Q: What does AM05 give for Ga$_{4}$Mn$_{3}$PdY$_{2}$ (P-4m2)?
A: The average DOS within approximately ±0.2 eV of the Fermi level is 0.746 states/eV per atom, the spin polarisation in the vicinity of the Fermi level is -16.72 % and the highest spin magnetic moment among all atomic sites is 3.393 Bohr magnetons.

Q: What does r²SCAN+rVV10 give for Ti$_{4}$Te$_{3}$SeH$_{4}$I$_{4}$ (R3m) (on the lattice of Hf4Te3SeH4I4)?
A: The calculated bandgap is 0.95 eV.

Q: What does r²SCAN give for Nb$_{3}$Co$_{2}$Ge$_{4}$ (C2/m) (remark: doubtful: it includes the strain energy of another functional's geometry)?
A: The E$_{form}$ is -0.21 eV/atom.

Task: estimate the PBEsol0 result for PbUSr$_{2}$O$_{6}$ (Fm-3m).
Answer: calculated bandgap 3.02 eV

Task: estimate the r²SCAN result for Ga$_{2}$Sc$_{3}$Na$_{3}$N$_{6}$ (P-6) (+0.8% biaxial strain in the (0001) plane).
Answer: calculated direct band gap 0.448 eV

Task: estimate the PBEsol result for Pt$_{3}$Te$_{2}$ (R32) (-0.75% biaxial strain in the (11-20) plane).
Answer: cell volume per atom 20.6 Å3/atom

Q: What does r²SCAN give for CsGeO6I (P312)?
A: The compression modulus is 63 GPa.

Task: estimate the revM06 result for UCsF$_{6}$ (R-3).
Answer: net magnetic moment μ 0.12 μB per atom

Q: What does HISS give for Al$_{5}$IrTi$_{2}$ (C2/m)?
A: The calculated bandgap is 0.00 eV.

Q: What does r²SCAN+D3(BJ) give for C$_{2}$H$_{6}$Hg$_{2}$O$_{6}$S$_{2}$ (C2/c) (at 6 GPa)?
A: The calculated bandgap is 3.31 eV.

Q: What does r²SCAN+rVV10 give for GaTa$_{2}$Cl$_{6}$ (C2/m) (on the lattice of V2GaCl6)?
A: The average DOS within approximately ±0.2 eV of the Fermi level is 0.073 states/eV per atom.

Q: What does r²SCAN give for PtRu$_{9}$ (P-6m2)?
A: The average DOS within approximately ±0.2 eV of the Fermi level is 0.850 states/eV per atom.

Q: What does LAK give for Ni$_{2}$Se$_{3}$ (R-3)?
A: The average DOS within approximately ±0.2 eV of the Fermi level is 0.572 states/eV per atom.

Task: estimate the r²SCAN result for Al$_{3}$Fe$_{3}$Mn$_{2}$ (Pmmm).
Answer: average DOS within approximately ±0.2 eV of the Fermi level 0.501 states/eV per atom, spin polarisation in the vicinity of the Fermi level -30.48 % and highest spin magnetic moment among all atomic sites 3.035 Bohr magnetons

Task: estimate the CAM-B3LYP result for ordered InP$_{0.5}$Sb$_{0.5}$ (Pmc2$_{1}$).
Answer: calculated bandgap 2.74 eV

Task: estimate the HSE06+D3(BJ) result for SbPS (P4/nmm).
Answer: lowest zone-centre optic mode frequency (negative when imaginary) -378.6 cm^-1

Task: estimate the PBEsol result for NaAg2AlCl6 (R3).
Answer: compression modulus 35 GPa

Q: What does MACE-MPA-0+D3(BJ) (machine-learned potential) give for NbOBrI$_{2}$ (C2/m) (remark: without LO-TO splitting)?
A: The top zone-centre optical mode is 337 cm^-1.

Q: What does PBEsol give for MnP-type MoAs (Pnma) (-1% biaxial strain in the (001) plane)?
A: The cell volume per atom is 15.7 Å3/atom.

Q: What does rev-vdW-DF2 give for Sc$_{2}$Te$_{2}$S (R-3m)?
A: The average DOS within approximately ±0.2 eV of the Fermi level is 0.192 states/eV per atom.

Task: estimate the MS-PBEl result for Ta2WB6 (R-3m) (+2% uniaxial strain along [11-20], other dimensions held).
Answer: average DOS within approximately ±0.2 eV of the Fermi level 0.363 states/eV per atom, strain energy 6.496 meV atom⁻¹ and longitudinal stress in uniaxial tension (+) or compression (−) 11.52 GPa

Q: What does BEEF-vdW give for NbS$_{2}$ (P6$_{3}$mc)?
A: The E$_{form}$ is -1.06 eV/atom.
In experiments on NbS2 (phase not stated), the formation enthalpy is -356 kJ/mol (298.15 K).

Task: estimate the rVV10 result for C$_{18}$H$_{16}$Cl$_{2}$N$_{4}$O$_{2}$Te$_{2}$ (P-1).
Answer: E$_{form}$ -0.16 eV/atom

Task: estimate the SevenNet-l3i5 (machine-learned potential) result for InBr$_{2}$I (P6$_{3}$/mmc) (on the lattice of TlBr2I).
Answer: elastic modulus C$_{11}$ 7.91 GPa, elastic modulus C$_{12}$ 5.29 GPa, elastic modulus C$_{13}$ 8.31 GPa, elastic modulus C$_{33}$ 17.36 GPa and elastic modulus C$_{44}$ 0.29 GPa